{"compound": "the reaction cyclo[CH(SiH3)CHCHCHCH]* → (Cp)* + SiH3* on Si-terminated CoSi2(111)", "method": "optB88-vdW//rev-vdW-DF2", "remark": "not checked against measurements", "reaction energy (each species adsorbed separately) [eV]": -0.50}
{"compound": "amorphous Al2O3 with 7.2 OH per nm²", "system": "reaction GaCl3 → GaCl2* + Cl*, 1.11 nm² cell", "method": "rev-vdW-DF2//r2SCAN+rVV10", "remark": "r2SCAN+rVV10 missed its lab check on barriers; a higher saddle may lie on the way; one patch of a glass that a learned potential made; other bonds change too; the slab has a lower form", "transition-state energy (relative to the separated reactants) [eV]": -1.47}
{"compound": "thermal ALD of Rh on Rh(211) from RhCp(CO)2, then NH3", "system": "doses: 10 Pa for 2 s then 100 Pa for 10 s, with 5 s purges", "method": "a mean-field microkinetic model on RPBE//rev-vdW-DF2 (worse than guessing on published processes)", "remark": "this model missed its lab check; every site acts as a step edge in the model; the precursor already loosens a ligand as it lands; the model has no sink for the precursor's carbon, so any that stays limits growth; no growth of Rh, with solid C favoured; that may be false, as this functional puts deposition too far uphill; not yet steady", "net Rh growth per cycle (200 °C) [atoms/nm²]": 0.00}
{"compound": "amorphous-phase TiSi2O6", "system": "reaction Ti-O + H2O → Ti-OH + H-O of one molecule with one Ti-O bond, at one 2.18 Å bond picked for a low transition state and for a low product, with the attacked Ti bonded to 6 O, and the leaving O to 3 Ti at angles of 92° and 98° to the bond", "method": "rev-vdW-DF2 on r2SCAN+rVV10 geometries", "remark": "the same calculation in r2SCAN+rVV10 missed its lab check on reaction energies; a learned potential made the glass; other bonds change too; the search is unsure in glasses with a metal", "reaction energy (from the free gas and the empty glass, negative if favourable) [eV]": -1.34}
{"compound": "Σ7 (21-30)[0001] symmetric tilt grain boundary in hcp Hf", "method": "PBEsol + Landauer transport", "remark": "the same calculation in r2SCAN missed its lab check", "specific resistance [fΩ m²]": 2.67, "mean electron reflection probability [%]": 58.4, "Landauer conductance per area [×10¹⁵ S/m²]": 0.2189}
{"compound": "interfacial F in the Rh(111)/bcc-Ta(110) coincidence-lattice supercell", "system": "one solute atom per 0.75 nm², matched at 6:5 surface cells, rotated by 19.5°, Ta strained by -0.4% and -2.4%", "method": "r²SCAN", "remark": "not checked against measurements; an idealized interface, with no sites tried inside the Ta", "segregation energy from a substitutional site in bulk Rh (negative if bound) (most stable site) [eV]": -2.45}
{"compound": "TiN(111), with a full layer of O in the places of the next N, after adsorbing 19.4 Cl per nm²", "system": "reaction HCl(g) → Cl(surface) + 1/2 H2(g), 0.93 nm² cell", "method": "rev-vdW-DF2//r2SCAN+rVV10", "remark": "not checked against measurements; a rebuilt layer, which a real surface needn't reach", "mean reaction energy (from zero up to this coverage) [eV]": -0.20}
{"compound": "amorphous-phase AlN", "system": "reaction Al-N + NH3 → Al-NH2 + H-N of one molecule with one Al-N bond, at one 1.84 Å bond picked as typical, with the attacked Al bonded to 4 N, and the leaving N to 4 Al at angles of 85°, 126° and 129° to the bond", "method": "r2SCAN on r2SCAN+rVV10 geometries", "remark": "barely checked against measurements; a learned potential made the glass; other bonds change too; probably about 0.2 eV too low, to judge by coupled cluster on molecules; the search is unsure in glasses with a metal; the attacked bond doesn't fully break; includes a lasting rearrangement of the glass", "transition-state energy (relative to the free gas and the empty glass) [eV]": 3.25}
{"compound": "ditungsten carbide", "space_group": "#162", "system": "aluminum-for-carbon substitution (Al_{C}), the lowest of the inequivalent sites", "method": "r²SCAN", "remark": "not checked against measurements", "solution energy (against bulk Al and diamond) [eV]": 4.44}
{"compound": "dehydrated amorphous SiO2 surface exposing strained silicon atoms and bearing 1.4 free OH groups per square nanometer", "system": "Mo atom (in Cl4MoO; bonded to O and 4 Cl, and to O of the surface) of reacted MoOCl4 (inserted into a surface Si-O bond), coverage 0.69 per nm²", "method": "PBEsol ΔSCF on r2SCAN+rVV10 geometries", "remark": "its lab check passed, but had no case like this; one small patch, and a learned potential made the glass; the surface is metastable, as it has a lower form; its calibration, in a metal, may not carry over; other products may be lower; less sure, as electrons probably drifted into a level that the hole pulls down; functionals disagree widely; less sure for a transition metal in a compound", "core-level Mo 3d5/2 binding energy (from the vacuum level of the adsorbate-free surface, calibrated to one measured line) [eV]": 238.78}
{"compound": "free-standing rock-salt (Fm-3m) ZnO(110) slab with 5 cation layers", "system": "bare", "method": "LDA on r2SCAN+rVV10 geometries", "remark": "not checked against measurements", "energy of the crystal that it was cut from relative to the bulk wurtzite (P63mc) phase [meV per cation]": 216.6}
{"compound": "gaseous RuHCl⁺", "system": "quartet, cation of: chlorohydridoruthenium", "method": "ωB97X-D3(BJ)", "harmonic wavenumber (mode 1 of 3 in ascending order) [cm-1]": 494, "harmonic wavenumber (mode 2 of 3 in ascending order) [cm-1]": 596, "harmonic wavenumber (mode 3 of 3 in ascending order) [cm-1]": 2210}
{"compound": "a-InGaZnO4 at a low density of 5.53 g/cm³", "system": "defect-free, quenched sample 4", "method": "r2SCAN ΔSCF", "remark": "such values missed their lab check; a learned potential made the glass", "change in the mean binding-energy difference O 1s less In 3d (relative to crystalline In2O3) [eV]": 0.22, "change in the mean binding-energy difference O 1s less Ga 2p (relative to crystalline β-Ga2O3) [eV]": -0.29, "change in the mean binding-energy difference O 1s less Zn 2p (relative to crystalline ZnO) [eV]": -0.35}
{"compound": "gas-phase dissociative ionization e⁻ + AlHMeCl → AlMeCl + H⁺ + 2 e⁻", "method": "B2GP-PLYP-D3(BJ)//ωB97X-D3(BJ)", "remark": "not checked against measurements", "thermochemical threshold energy at 0 K [eV]": 17.06}
{"compound": "bare NiSi(010), in the setting Pnma, whose b is the shortest axis", "system": "Cl atom (bonded to Mo, and to Si of the surface; one of 2 alike) of intact adsorbed MoCl5, coverage 0.89 per nm²", "method": "RPBE ΔSCF on r2SCAN+rVV10 geometries", "remark": "not checked against measurements; the thin slab distorts; the surface is metastable, as it has a lower form; partly dissociated, with a bond stretched by over 18%; at best metastable, as a reacted form is lower", "core-level Cl 2p3/2 binding-energy shift (relative to Cl bonded to H in gaseous HCl, after adding the adsorbate-free surface's work function) [eV]": -3.82}
{"compound": "gaseous Fe(dmbd)(CO)2⁻", "system": "doublet, anion of: dicarbonyl(2,3-dimethylbutadiene)iron", "method": "ωB97X-D3(BJ)", "highest Hirshfeld spin population on one carbonyl ligand": -0.10}
{"compound": "gas-phase reaction Sc(SH)3 → Sc(SH)2 + SH", "method": "a collision-limit estimate on r2SCAN-D4//PBE0-D3(BJ)", "remark": "not checked against measurements", "log10 of an upper bound on the high-pressure rate constant in s⁻¹ (200 °C)": -24.8, "log10 of an upper bound on the high-pressure rate constant in s⁻¹ (300 °C)": -17.3, "log10 of an upper bound on the high-pressure rate constant in s⁻¹ (400 °C)": -12.1}
{"compound": "clean Si(001)-(2×1) with one P atom in the nearest equivalent top-layer site not bonded to the reaction site", "system": "reaction SiH4(g) → SiH3* + H* (dissociative adsorption) at the two atoms of one dimer (bare Si and bare Si), 2.36 nm² cell", "method": "rev-vdW-DF2//r2SCAN+rVV10", "remark": "not checked against measurements", "adsorption energy before reaction (negative if bound) [eV]": -0.31, "reaction energy (from the separated reactants to the product) [eV]": -2.09}
{"compound": "the reaction MoO2Br2(g) + 3/8 (CH3)2NNH2(g) → Mo(s) + 3/4 CO2(g) + 3/8 N2(g) + 2 HBr(g) + 1/2 H2O(g)", "method": "rev-vdW-DF2", "remark": "this method missed its lab check, putting depositions too far uphill", "electronic reaction energy [eV]": 1.48, "reaction free energy with each gas at 1 bar (200 °C) [eV]": -0.15, "reaction free energy with each gas at 1 bar (300 °C) [eV]": -0.45, "reaction free energy with each gas at 1 bar (400 °C) [eV]": -0.74}
{"compound": "baddeleyite-type hafnium oxide", "system": "carbon–titanium defect pair (C_{O}–Ti_{Hf}), charge +4, at a 3-fold site of O, C1 symmetry, local vibrational mode: the 2nd highest of 3, mainly a stretch of O-C", "method": "RPBE at r2SCAN's lattice", "remark": "its lab check passed, but had no case like this", "harmonic wavenumber [cm-1]": 1121}
{"compound": "C2H6 adsorbed on Si-terminated C49-TiSi2(021) (axes a < c < b)", "method": "r2SCAN+rVV10//rev-vdW-DF2", "remark": "the same calculation in rev-vdW-DF2 missed its lab check on binding energies", "harmonic free energy of adsorption at 10 Pa (200 °C) [eV]": 0.73, "harmonic free energy of adsorption at 10 Pa (300 °C) [eV]": 0.91, "harmonic free energy of adsorption at 10 Pa (400 °C) [eV]": 1.08}
{"compound": "O vacancy with added 2 Cl near the interface of amorphous SiO2 on amorphous InGaZnO4 (model 2)", "system": "1.2 Å into the amorphous InGaZnO4 from interface 1", "method": "TASK", "remark": "one site in one model; a metastable level in HSE06; includes a wider rearrangement of the stack; the same calculation in HSE06 missed its lab check", "transition level above valence band of amorphous InGaZnO4 (+2/+1) [eV]": 1.11}
{"compound": "zinc-blende boron phosphide", "system": "hydrogen-for-phosphorus substitution (H_{P}), neutral, H relaxed off the site, 1e20 defects/cm³, 300 K, relaxation-time approximation", "method": "PBEsol (partly with r2SCAN force constants) + T-matrix and Boltzmann transport", "remark": "the same calculation in r2SCAN missed its lab check; from a small supercell, whose images affect the defect strongly", "phonon frequency (below which 50% of the heat is carried) [THz]": 2.8, "phonon mean free path (below which 50% of the heat is carried) [nm]": 780}
{"compound": "gas-phase reaction SiCl(CH3)3 + Si(OSiH3)3 → Si(CH3)3 + SiCl(OSiH3)3", "system": "second reactant: a molecular model of an E′ centre, which is a threefold Si with an unpaired electron; surface modeled: silica", "method": "ωB97X-D3(BJ)", "Si-Cl distance (new bond in the second product) [Å]": 2.06, "Si-Cl Mayer bond order (new bond in the second product)": 1.12, "Hirshfeld charge on the Si at the reaction site in the second product [e]": 0.57}